According to HSE06, Zn on the Al site adjacent to Be on the Al site (Zn(Al)–Be(Al)) in AlN (charge +1, spin 3/2, about Cs symmetry, nucleus: Zn with 4 N at 1.91 to 2.17 Å, part of the defect, 5.13 Å from the atom with the most spin) (remark: a lower, rearranged state exists; a state with opposed spins is lower; the ground state is unsure; the isotropic part lacks core polarization) has an a_iso(⁶⁷Zn) of -46.0 MHz and an axial hyperfine parameter b(⁶⁷Zn) (where A∥ = a + 2b) of -1.54 MHz. At the r2SCAN level, an O atom (bonded to 1 In and 2 Zn; to 1 In and 3 Zn without the defect; 1.60 Å from the defect) at interstitial H (charge -1; as a hydroxyl; nearest metals Zn at 2.4 Å, Zn at 2.5 Å, Zn at 2.7 Å, Zn at 2.8 Å and Zn at 2.8 Å) in amorphous InZnO_x (In/Zn = 1/5) (remark: not checked against measurements; a learned potential made the glass; it may ionize in a larger cell; metals trap two of the electrons, and in HSE06 such forms are almost never as stable as charge +1; without the cell's charged background, about 0.2 eV higher per unit of positive charge; with the core hole its sign may differ) shows an initial-state contribution to the O 1s binding energy shift from the average over O atoms in the defect-free film of -0.48 eV and an O 1s binding energy shift without final-state effects, relative to the same atom in the absence of the defect of -0.57 eV. According to r2SCAN ΔSCF, a Ga atom (with a share of the trapped electrons; neighbours O at 1.87, 1.96 and 2.02 Å; nearest metal Ga at 2.53 Å; 5.79 Å from the defect) at interstitial H (charge -1; as a hydroxyl; nearest metals Ga at 2.5 Å, Ga at 2.5 Å, Ga at 2.7 Å, Ga at 2.9 Å and Ga at 3.1 Å) in amorphous Ga2O3 (remark: not checked against measurements; a learned potential made the glass; metals trap two of the electrons; without the cell's charged background, about 0.2 eV higher per unit of positive charge) has a Ga 2p BE shift vs. mean Ga BE of the defect-free film of -0.62 eV. According to PBEsol, adsorbed atomic B on the (100) surface of Cu [Fm-3m] (unreconstructed, with the step along [011], on the vicinal (9 -1 1) surface with terraces 11.4 Å wide, one B per 7.6 Å of step, with B at the step, bonded to 2 Cu of the step's edge, 2 Cu of the terrace and 1 Cu beneath the surface) has a z − z(unrelaxed step edge) of 0.48 Å, a lateral offset from the unrelaxed step edge toward the lower terrace of -1.28 Å and a shortest boron-copper distance of 1.94 Å.